DFT results

Crystal; Symmetry; System; Theory; Remark; Result
3C polytype of SiC (F-43m) with beryllium substituting for 3.12% of the carbon at a dopant density of 1.5×10²¹ cm⁻³; -; neutral dopants in a periodic supercell, lattice constants fixed at the undoped r2SCAN values, -42m site symmetry, without SOC; TASK on r2SCAN geometries; "not checked against measurements; another form is close in energy, and other methods may prefer it; one dopant per cell can't show mixed charge states"; number of free carriers per dopant atom in the host bands 0.00
rutile GeO2; P42/mnm; Ga on Ge's site next to a vacancy of O, charge 0, spin 1/2, about Cs symmetry, nucleus: O with 3 Ge at 1.87 to 1.93 Å, 1.93 Å from the atom with the most spin, mean of 2 alike; DD-PBE0 on HSE06 geometries; this charge is never the stable one; "isotropic hyperfine parameter a for ¹⁷O -73.1 MHz; axial component of the ¹⁷O hyperfine tensor, (A∥ − A_iso)/2 -7.89 MHz; ¹⁷O C_Q 7.90 MHz; atomic spin population (Voronoi partitioning) 0.058 electrons"
slab of AlN(0001) passivated with NH2 on ¾ of its uppermost Al atoms and NH3 on the remaining ¼, at an added HCl coverage of 4.0 per nm²; -; 1.00 nm² surface cell; HSE06//r2SCAN+rVV10; the polar slab has an unscreened field; ΔV_vac relative to the unmodified surface, referenced to the bulk-like potential in the slab interior 0.98 eV
indium(III) phosphide; F-43m; interstitial copper at the 90° Shockley partial with an phosphorus core, Burgers vector 1/6⟨112⟩, line along ⟨110⟩, glide plane (111), core structure: glide set, with the double-period reconstruction, one defect per 16.7 Å of line; r2SCAN; "not checked against measurements; includes the potential of a charged line, which depends on the cell"; Fermi level above the bulk VBM at which the defect at the core changes between charge states -1 and -3 0.99 eV
anatase titania; I4_1/amd; Fe on the Ti site, N↑ − N↓ equivalent to 3 μB at q = +1 and 4 μB at q = 0; HISS; "the same atoms are lower as another defect; the host itself traps this carrier about as well; this method missed its lab check"; "trap level E_t − E_v (1+/0) 1.02 eV; trap depth E_c − E_t (1+/0) 3.44 eV"
tin-doped c-BN (F-43m) (Sn on 3.12% of B sites, 2.7×10²¹ Sn atoms per cm³); -; neutral dopants on a regular lattice, r2SCAN cell of the dopant-free crystal, SOC off; LAK on r2SCAN geometries; not checked against measurements; "penetration of the Fermi level into the rigid conduction band of the undoped host filled with as many electrons 0.721 eV; N(E_F) of the undoped host with rigid bands filled to the same electron concentration 6e+21 per eV per cm³"
3C-SiC:Be (F-43m, 1.56% of Si sites, [Be] = 7.6×10²⁰ cm⁻³); -; neutral dopants in a periodic supercell, lattice constants fixed at the undoped r2SCAN values, 3m site symmetry, without SOC; TASK on r2SCAN geometries; "not checked against measurements; another form is close in energy, and other methods may prefer it; its carriers are neither clearly free nor bound; the valence band edge is ill-defined"; "calculated mean energy of the second-lowest minority-spin impurity band in the gap above the valence band edge 0.72 eV; calculated bottom of the second-lowest minority-spin impurity band in the gap above the valence band edge 0.55 eV; calculated E_top of the second-lowest minority-spin gap impurity band, referenced to E_V 0.90 eV; filling of the second-lowest minority-spin impurity band in the gap 0.0 %; Be site projection of the second-lowest impurity band in the minority-spin gap 6 %; percentage of the second-lowest-energy minority-spin dopant-induced gap band residing on atoms next to beryllium 47 %"
CH3CHO* on Al/Cu-terminated η2-CuAl(001), Miller indices in the b < c < a setting; -; -; detailed balance with unit sticking on RPBE//rev-vdW-DF2; the same calculation in rev-vdW-DF2 missed its lab check on binding energies; "log10(k_d/s⁻¹) for desorption at 200 °C 5.4; log10(k_d/s⁻¹) for desorption at 300 °C 7.5; log10(k_d/s⁻¹) for desorption at 400 °C 9.0"